Task: estimate the MS1 result for a P dopant on an O site (P_{O}) (site 1 of 4) in Zr₂TiGeO₈ (Cmm2) (site fraction 1/16).
Answer: total spin magnetic moment of the cell 1 Bohr magnetons and max. atomic spin moment m_s 0.388 Bohr magnetons

Task: estimate the BEEF-vdW result for Al₂SnTe (I-42d).
Answer: atomic volume 31.6 Å³/atom

Task: estimate the TASK result for a (0 1 0) slab of MgGa₅ (C2/m) (8.0-Å-thick slab).
Answer: calculated bandgap energy 0.00 eV

Q: What does r²SCAN give for Pb₄Sn₃S₇ (C2)?
A: The calculated E_gap (HOMO-LUMO) is 0.040 eV.

Task: estimate the r²SCAN result for a Ge dopant on a N site (Ge_{N}) (site 1 of 2) in anti-bixbyite Zn₃N₂ (site fraction 1/16).
Answer: total spin magnetic moment of the cell 1.072 Bohr magnetons and max. atomic spin moment m_s 0.260 Bohr magnetons

Q: What does HSEsol give for a (11-20) slab of Nb₂Mo₃ (R-3m) (9.0-Å-thick slab) (remark: doubtful: it includes the strain energy of another functional's geometry)?
A: The surface formation energy is 3.13 J/m2.

Q: What does HSE give for the neutral Ge vacancy (V_{Ge}) in Pd₂Ge (I4/mmm) (Pd-rich environment, 24 atoms per supercell) (remark: doubtful: it includes the strain energy of another functional's geometry)?
A: The formation energy is 0.33 eV.

Q: What does r2SCAN+D3(BJ) give for TiCl₃ (C2/c)?
A: The average interlayer spacing is 5.880 Å.